Simulation summary

compound; symmetry; case; theory; remark; stored defect energy after relaxation (8.29 eV PKA) [eV]
GaSb; F4̄3m, #216; primary Ga recoil, 4 Sb nearest neighbours, 144-atom supercell at 0 K, initial velocity ~3° from [110] and 38° from the vector to one of those neighbours, aimed to pass 0.2 Å from the Ga atom 4.3 Å ahead; r2SCAN molecular dynamics; not checked against measurements; 4.06